First-principles data

r2SCAN+rVV10 gives MoNbSe4 in Pmma (P = 2 GPa) (remark: doubtful) a density of states N(E) averaged over approximately EF ± 0.4 eV of 0.468 states/eV per atom.